Computed values

PW91 predicts that Mg2SnZn3S3Se3 (P31m, No. 157) has a theoretical electronic band gap of 0.83 eV.